{"compound": "fluorosilicate glass (SiOF) with 7% F (modelled as Si36F8O68)", "system": "one NH3 molecule, at one cell's bottleneck, in a ring of 10 Si and 10 O atoms, centred 1.72 Å from the nearest atom of the undisturbed glass, closest contact N to Si 2.00 Å", "method": "r²SCAN+rVV10", "remark": "not checked against measurements; the glass is a bond-switching model", "barrier to permeation (highest point of the easiest path through the glass, relative to the free gas) [eV]": 0.22, "barrier to diffusion (highest point of the easiest path through the glass, relative to the lowest site) [eV]": 0.69, "zero-point correction to the barrier to permeation [eV]": 0.15}
{"compound": "bare RuAl (110) substrate", "system": "F atom (in CF; bonded to C) of reacted CF3 (split into CF (on Ru) and 2 × F (on Al and Ru)), coverage = 1.00/nm2", "method": "PBEsol ΔSCF on r²SCAN+rVV10 geometries", "remark": "not checked against measurements; other products may be lower", "core-level F 1s binding-energy shift (relative to F bonded to H in gaseous HF, after adding the adsorbate-free surface's work function) [eV]": -1.69}
{"compound": "gas-phase dissociation SnCl3(OSiMe3)⁻ → SnCl3⁻ + OSiMe3", "method": "ωB97M-V//ωB97X-D3(BJ)", "remark": "not checked against measurements", "dissociation energy at 0 K [eV]": 2.08}
{"compound": "thermal-mode ALD of NiSi, step 1 Ni(CH2CHCH2)2, step 2 SiHCl3, step 3 H2, on the NiSi(111) growth surface with both Ni and Si in the terminating layer", "system": "doses: 10 Pa for 2 s then 100 Pa for 10 s then 100 Pa for 10 s, with 5 s purges", "method": "a mean-field microkinetic model on r²SCAN+rVV10//rev-vdW-DF2 (worse than guessing on published processes)", "remark": "this model missed its lab check; growth from the precursor alone may be false; the model has no sink for the precursor's carbon, so any that stays limits growth; no growth of NiSi, with solid SiC favoured; that may be false, as this functional puts deposition too far uphill", "net Ni growth per cycle (100 °C) [atoms/nm²]": 0.00, "net Si growth per cycle (100 °C) [atoms/nm²]": 0.00}
{"compound": "dissociative electron capture by gaseous IrCl2Br to give IrCl2 + Br⁻", "method": "B2GP-PLYP-D3(BJ)//ωB97X-D3(BJ)", "remark": "not checked against measurements", "thermochemical threshold energy at 0 K [eV]": -1.13}
{"compound": "zinc-blende GaAs", "space_group": "F-43m", "system": "H on As's site, charge +2, H relaxed off the site", "method": "DFT (PBEsol)", "remark": "rough, as an atom is too loosely held to be harmonic", "stretching force constant between H and Ga (the nearest Ga among the neighbors of H and of its starting site) [eV/Å²]": 8.5, "stretching force constant between H and Ga (the 2nd to 4th nearest Ga among the neighbors of H and of its starting site) [eV/Å²]": -0.5}
{"compound": "the gas-phase reaction AlH2(OtBu) → AlH + tBuOH", "method": "PBE0-D3(BJ)", "remark": "not checked against measurements", "reaction enthalpy at 298 K [kJ/mol]": 249.1, "reaction entropy at 298 K and 1 bar [J/(mol K)]": 137}
{"compound": "RuO3/Ru(0001) adsorption system", "method": "detailed balance with unit sticking on rev-vdW-DF2", "remark": "this method missed its lab check on binding energies", "log10 of the desorption rate constant in s⁻¹ (200 °C)": -33.4, "log10 of the desorption rate constant in s⁻¹ (300 °C)": -24.4, "log10 of the desorption rate constant in s⁻¹ (400 °C)": -18.1}
{"compound": "interstitial O in amorphous InGaZnO4 of low density (5.53 g/cm³)", "system": "at a site where it rests at charge 0 as a peroxide ion, with O bonded to Ga at 1.91 Å, Zn at 2.02 Å, and O bonded to Zn at 1.90 Å, In at 2.20 Å", "method": "HSE06 (relaxed in HSE06)", "remark": "a learned potential made the glass; not checked against measurements, and a related check on crystals missed; one site in one model; includes a lasting rearrangement of the glass; a lower form of another sort isn't counted", "transition level below conduction band (0/-1) [eV]": 0.85, "transition level below conduction band (-1/-2) [eV]": 1.65, "transition level above valence band (0/-1) [eV]": 1.83, "transition level above valence band (-1/-2) [eV]": 1.02}
{"compound": "the gas-phase ligand exchange AlH(CH3)2 + SiH2Cl2 → AlH(CH3)Cl + SiH2ClCH3", "method": "PBE0-D3(BJ)//ωB97X-D3(BJ)", "remark": "not checked against measurements", "reaction enthalpy at 298 K [kJ/mol]": -82.2}
{"compound": "bare Cu(111)", "system": "reaction HfCp(NMe2)3 → Hf(C5H5)(NMe2)2* + NMe2* (HfCp(NMe2)3 = (cyclopentadienyl)tris(dimethylamido)hafnium) at a full inhibitor layer of butyl(dimethylamino)dimethylsilane (bound by SiMe2(nBu)(NMe2) → SiC8H20N* + ½ H2; 1.3 per nm²), 1.48 nm² cell, gas at 10 Pa", "method": "transition-state theory on r²SCAN+rVV10", "remark": "not checked against measurements; the inhibitors move aside, over an unknown barrier; with estimated vibrations", "log10 of the prefactor of the reaction from the adsorbed state in s⁻¹ (250 °C)": 9.8, "log10 of the rate constant of the reaction from the adsorbed state in s⁻¹ (250 °C)": -4.9}
{"compound": "scission of CH3N(CH2)CHCHN(CH2)CH3* into CH3N(CH2)CHCN(CH2)CH3* and H* on the (100) face of the δ phase of Ni2Si terminated by Ni (axes b < a < c)", "method": "harmonic transition-state theory on optB88-vdW//rev-vdW-DF2", "remark": "the same calculation in rev-vdW-DF2 missed its lab check on barriers", "log10 of the forward rate constant in s⁻¹ (200 °C)": 0.4, "log10 of the forward rate constant in s⁻¹ (300 °C)": 2.8, "log10 of the forward rate constant in s⁻¹ (400 °C)": 4.4, "log10 of the backward rate constant in s⁻¹ (300 °C, per site at unit coverages)": 9.4}
{"compound": "iPrOH adsorbed on bare Ti(0001)", "system": "coverage 0.84 per nm², reacted: split into C3H7O (on Ti) and H (on Ti), 1 O-H bond opened", "method": "r²SCAN+rVV10", "remark": "this method missed its lab check; the slab's magnetism is unchecked; the slab's magnetism is probably much exaggerated; other products may be lower", "reactive adsorption energy from the gas (negative if exothermic) [eV]": -3.87}
{"compound": "gas-phase DI process e⁻ + Co(SiCl3)(CO)2 → 2e⁻ + Co(CO)2⁺ + SiCl3", "method": "r²SCAN-D4//ωB97X-D3(BJ)", "remark": "not checked against measurements; a ground state's spin is unsure", "thermochemical threshold energy at 0 K [eV]": 9.40}
{"compound": "the reaction MoF5* + Si* → MoF4* + SiF* on Si-terminated tetragonal MoSi2(112)", "method": "optB88-vdW//rev-vdW-DF2", "remark": "the same calculation in rev-vdW-DF2 missed its lab check; further bonds break past the saddle", "activation barrier from the separately adsorbed reactants [eV]": 0.57}
{"compound": "HfSi (hafnium silicide)", "space_group": "Pnma, No. 62", "system": "migration of a lattice Si atom into a neighboring V_Si site, jump distance 2.45 Å, fractional displacement (-0.09, 0.5, 0.28)", "method": "LAK + a wind-force scattering model", "remark": "the same calculation in r2SCAN missed its lab check; its sign is often wrong in transition metals", "electron-wind coefficient K, the wind's effective charge times the resistivity (negative if pushed along the electron flow) (current along the jump) [μΩ cm]": -109}
{"compound": "SiC", "space_group": "P63mc, No. 186", "system": "O_Si at the (4,1) SF on (0001), 4H polytype, Zhdanov notation read toward the Si face, charge state 0, relative to the same defect at the bulk h site", "method": "PBEsol on rescaled r²SCAN geometries (VASP)", "remark": "not checked against measurements", "site energy (0.3 Å from the fault's middle towards the cation face, in cubic stacking) [eV]": 0.006, "site energy (2.2 Å from the fault's middle towards the anion face, in cubic stacking) [eV]": 0.012, "site energy (2.8 Å from the fault's middle towards the cation face, in hexagonal stacking) [eV]": -0.012}
{"compound": "wurtzite-structure AlN with 8.33% of its cation sites occupied by La", "system": "biaxially strained (0%) (0001) film, single Al44La4N48 SQS, coherent polarization reversal through the layered hexagonal phase", "method": "DFT-LDA", "remark": "the same calculation in r2SCAN+rVV10 missed its lab check; real films switch at far lower fields", "intrinsic coercive field from the path's steepest slope (forward) [MV/cm]": 35.1, "intrinsic coercive field from the path's steepest slope (backward) [MV/cm]": 34.5}
{"compound": "gaseous GeCl2(NEt2)", "system": "name: dichloro(diethylamido)germanium", "method": "PBE0-D3(BJ)//ωB97X-D3(BJ)", "remark": "not checked against measurements; the ion is at best metastable", "adiabatic ionization energy [eV]": 7.25}
{"compound": "seventh transition state in the aqueous cleavage of the Si-N bond of Si(NH2)3-NHSiH3 (a cluster model of silicon nitride) by H2SO4", "system": "3 further explicit waters, etchant at 1 mol/L, its parts already together, associative path; at this point: Si-N breaks", "method": "B3LYP-D4/C-PCM", "Si-N distance (bond to the leaving group) [Å]": 2.632, "magnitude of the imaginary frequency [cm-1]": 106}
{"compound": "OH-covered monoclinic HfO2(-111) (2.3 terminal OH nm⁻², 2.3 bridging OH nm⁻²)", "system": "band of the antisymmetric Mo-C stretch of C bonded to Mo and O (mixed with the skeletal bend at Mo bonded to five C and O; skeletal bend at C bonded to Mo and O; the lower in wavenumber of 2 such; one mode per cell) at the reacting site after the step Mo(CO)6 → Mo(CO)5* + CO, supercell cross-section 1.3 nm²", "method": "DFT (PBEsol)", "remark": "the product may have lower forms", "mean length of the stretching bonds [Å]": 2.044}
{"compound": "gas-phase reaction [La(NEtMe)3]2 → 2 La(NEtMe)3", "method": "a collision-limit estimate on ωB97M(2)//PBE0-D3(BJ)", "remark": "not checked against measurements", "log10 of an upper bound on the high-pressure rate constant in s⁻¹ (200 °C)": -3.4, "log10 of an upper bound on the high-pressure rate constant in s⁻¹ (300 °C)": 0.8, "log10 of an upper bound on the high-pressure rate constant in s⁻¹ (400 °C)": 3.8}
{"compound": "(101) surface of α-cristobalite SiO2 with a single-silanol density of 4.9 nm⁻²", "system": "C atom (in C12H15HfO; bonded to 3 H and C; one of 2 alike) of the adsorbed product of the step O-Hf(MeCp)2(OMe)* + H2O + H2O → O-Hf(MeCp)2(OH)* + MeOH + H2O (earlier: Hf(MeCp)2Me(OMe) binds at O-H and loses Me as CH4), coverage = 0.61/nm2", "method": "r²SCAN on r²SCAN+rVV10 geometries", "remark": "the product may have lower forms", "Bader charge of C (ground state) [e]": 0.07, "Bader charge of C (with the core hole, counting its charge) [e]": -1.12, "adsorbate's gain of Bader electrons with the core hole (which overstates the charge transfer)": 0.07, "range of the initial-state C 1s shifts over the like atoms (highest less lowest) [eV]": 0.35}
{"compound": "gas-phase dissociative electron attachment e⁻ + PMe2 → PMe⁻ + CH3", "method": "PBE0-D3(BJ)//ωB97X-D3(BJ)", "remark": "not checked against measurements", "thermochemical threshold energy at 0 K [eV]": 2.34}